Simulation summary

InAl3P4 (space group R3m)
functional: r²SCAN
cell parameter a: 3.945 Å
unit-cell edge length c: 38.75 Å

cubic Pt7Ag (space group Fm-3m), neutral V_Ag center, periodic cell with 32 atoms
functional: r²SCAN+SOC
N(E) within ~0.4 eV of EF: 1.094 states/eV per atom

Ru3Ni2Cu (space group C2)
functional: PBEsol+DMFT
max. long-lived d moment (PM state): 0.299 Bohr magnetons
largest instantaneous d-shell moment m_inst: 1.584 Bohr magnetons
effective mass enhancement: 1.438

CeTi2O6 (space group P-31m), (10-11) surface, 13.0 Å film
functional: r²SCAN
electron affinity: 5.5 eV

tetragonal V4Mo5 (space group I4/mmm)
functional: r²SCAN
cell volume per atom: 14 Å³ per atom

cubic UCo (space group I213), (110) surface plane, 8.8 Å thin film
functional: MACE-MPA-0 (machine-learned potential)
specific surface energy: 2.1 J m-2

trigonal In2AlPAs2 (space group P3m1), Si_As center (site 3 of 4), on 1 of 16 sublattice sites
functional: GGA-PBEsol
remark: doubtful: the moment doesn't fit the electron count, so bands are partly filled on this k-mesh
calculated ε(lowest unoccupied) − ε(highest occupied): 0.000 eV

monoclinic Sr3Pd2As3 (space group P21/m)
functional: r²SCAN
cell parameter a: 4.354 Å
lattice constant b: 16.02 Å
unit-cell edge length c: 6.061 Å

cubic TaPtCuZn (space group F-43m), (110) surface plane, 4.3 Å thin film
functional: HSE
calculated band-gap energy: 0.0 eV

cubic Ti2PdZn (space group F-43m), Mn_Ti center (next to 4 Pd and 4 Ti), on 1 of 16 sublattice sites
functional: PET-OMat-S (machine-learned potential)
substitutional energy: 0.6 eV

tetragonal MnFeCo2 (space group P4/mmm)
functional: HSE
formation energy: -0.3 eV per atom

orthorhombic perovskite zinc metagermanate, Ti_Ge center, with 25% titanium
functional: LDA
calculated maximum gap around the Fermi energy: 2.603 eV
calculated ε(lowest unoccupied) − ε(highest occupied): 2.603 eV